{"compound": "Cs2Tl3Cl5", "space_group": "C2/m", "system": "(100) surface, 6.7 Å film", "method": "PBEsol", "calculated band-gap energy [eV]": 3.21}
{"compound": "Au6CuInSn8", "space_group": "#164", "method": "r2SCAN+SOC", "remark": "doubtful", "density of states N(E) averaged over approximately E_F ± 0.4 eV [states/eV per atom]": 0.328}
{"compound": "Pd7Cu5", "space_group": "C2/m", "system": "(100) surface, 7.2 Å film", "method": "HSE06", "remark": "doubtful: the cells may differ in a second way, such as a distortion that only some of them made, so their differences needn't come from the stated change", "density of states N(E) averaged over approximately E_F ± 0.2 eV [states/eV per atom]": 0.331}
{"compound": "Sr2CuGe2(001) surface", "space_group": "#12", "system": "film thickness 9.9 Å", "method": "HSE06", "density of states N(E) averaged over approximately E_F ± 0.2 eV [states/eV per atom]": 0.626}
{"compound": "K2Li2SeTe", "space_group": "#99", "system": "bismuth dopant on a tellurium site, 1 out of 4", "method": "PBEsol+SOC", "remark": "doubtful", "total magnetic moment per cell [Bohr magnetons]": 0.096, "maximum site-projected spin moment [Bohr magnetons]": 0.027}
{"compound": "L12-ordered Au3Cu", "system": "iron dopant on a copper site, 1 out of 8", "method": "HSE06", "density of states N(E) averaged over approximately E_F ± 0.4 eV [states/eV per atom]": 0.305, "DOS spin polarization near E_F [%]": -20.54, "total magnetic moment per cell [Bohr magnetons]": 3.478, "maximum site-projected spin moment [Bohr magnetons]": 3.647}
{"compound": "Pd4Au3Al", "space_group": "I4/mmm", "system": "neutral Pd vacancy, 32-atom cell", "method": "r2SCAN+SOC", "density of states N(E) averaged over approximately E_F ± 0.4 eV [states/eV per atom]": 0.304}
{"compound": "Zr3TiV6Ir2", "space_group": "R3m", "method": "r2SCAN", "ΔH_f [eV per atom]": -0.46}
{"compound": "alpha-Li2O(110) surface", "system": "film thickness 14.6 Å", "method": "SCAN", "IP [eV]": 5.21}
{"compound": "Mo3Se4", "space_group": "R-3", "system": "Te substituting for Se (3-fold site), 3.12% Te", "method": "HISS", "remark": "doubtful", "calculated highest occupied to lowest unoccupied eigenvalue gap [eV]": 0.155}
{"compound": "Ca3V2O8", "space_group": "#166", "method": "HLE17", "calculated band-gap energy [eV]": 3.54, "lab value": "Ca3V2O8 (R3c): optical gap = 3.5 eV (fundamental absorption boundary, optical absorption)"}
{"compound": "BaNiGa2", "space_group": "#166", "method": "r2SCAN+SOC", "density of states N(E) averaged over approximately E_F ± 0.2 eV [states/eV per atom]": 0.727, "mean magnitude of the group velocity on the Fermi surface [10⁵ m/s]": 4.453}